Calculated properties

- Pd5FePt2 [I4/mmm, #139]: r2SCAN meta-GGA (remark: doubtful) PtPd3–PtFe3 mixing energy (Pm-3m endmembers as reference) -68.75 meV/atom